[DD-r2SCANH] Cs3KRb2Au3Cl3 (Cm, #8): calculated bandgap energy = 4.54 eV
[HSE] NaAgCaPbCl6 (R3): calculated bandgap energy = 5.03 eV
[rSCAN] SrNiF6 (R-3m, #166), at a pressure of 4 GPa: calculated bandgap energy = 1.83 eV
[HISS] CsCl-type VRu, ε = +4.5% along [111], all other strain components zero: calculated bandgap energy = 0.00 eV [measured: unstrained VRu (CsCl type, Pm-3m): band gap = 0 eV (a metal, no gap)]
[vdW-DF-cx] beta-zirconium molybdate, ε_[100] = +2%, uniaxial: calculated bandgap energy = 2.87 eV
[HSE03] AgBrCl (P21/m, #11): calculated bandgap energy = 0.00 eV
[HSE] lithium hexafluorotitanate (Li2TiF6) (P-31m, #162), lattice fixed to that of Li2HfF6: calculated bandgap energy = 6.78 eV
[SCAN0] K2SrZn2S4 (C2/m, #12): calculated bandgap energy = 4.12 eV
[LDA+SOC] NbSn2PtTe8 (P2/m, #10): calculated bandgap energy = 0.00 eV
[HSE] WPt (Pmma, #51), lattice fixed to that of VPt: calculated bandgap energy = 0.00 eV
[HSE] SiSe2 (I-42d): calculated bandgap energy = 3.48 eV [measured: SiSe2 (phase not stated): band gap = 2.4 eV]
[M06-SX] MgCdSSe (P3m1), at 2 GPa: calculated bandgap energy = 2.41 eV
[GGA-PBEsol] Ti3Zn (P63/mmc, #194): calculated bandgap energy = 0.00 eV
[SOGGA] Al3BNP3 (Cm): calculated bandgap energy = 0.00 eV
[HSE] TiRuCu4 (F-43m): calculated bandgap energy = 0.00 eV
[rVV10] ScSb3STe5 (Pm): calculated bandgap energy = 0.33 eV